Computed values

compound  case  method  remark  ¹⁷O NMR quadrupolar coupling parameter C_Q [MHz]
amorphous In-Zn oxide (In:Zn = 2:1)  O atom (bonded to 2 In and 2 Zn at 1.96 to 2.35 Å), defect-free, quenched sample 5  r2SCAN with semicore states  such values missed their lab check; a learned potential made the glass  -2.63